Compound & Space group & System & Functional & Remark & Result \\
\hline
CsNaZn2P2 & P4mm & - & PBEsol & doubtful & direction-averaged optical dielectric constant 9.249; isotropically averaged refractive index n(λ → ∞) 3.041 \\
NaLiH2Se2 & P1 & - & r2SCAN & - & direction-averaged optical dielectric constant 3.032; isotropically averaged refractive index n(λ → ∞) 1.741 \\
Na2CaSnSTe3 & Cm & +3% biaxial strain in (100), no Poisson relaxation & PBEsol & doubtful & direction-averaged optical dielectric constant 5.002; isotropically averaged refractive index n(λ → ∞) 2.236 \\
Zn5S3Se2 & C2 & - & r2SCAN & - & direction-averaged optical dielectric constant 5.819; isotropically averaged refractive index n(λ → ∞) 2.412 \\
Ba2CaZn3O3S3 & R3 & - & r2SCAN+D3(BJ) & - & direction-averaged optical dielectric constant 4.617; isotropically averaged refractive index n(λ → ∞) 2.149; optical birefringence (extraordinary minus ordinary) -0.210 \\
LiCdP & R-3m & - & PBEsol & doubtful & direction-averaged optical dielectric constant 10.52; isotropically averaged refractive index n(λ → ∞) 3.244 \\
M'-yttrium tantalate & - & - & EV93 & - & direction-averaged optical dielectric constant 4.451; isotropically averaged refractive index n(λ → ∞) 2.110 \\
Y4SeS5 & Cm & - & PBEsol & - & direction-averaged optical dielectric constant 6.561; isotropically averaged refractive index n(λ → ∞) 2.562 \\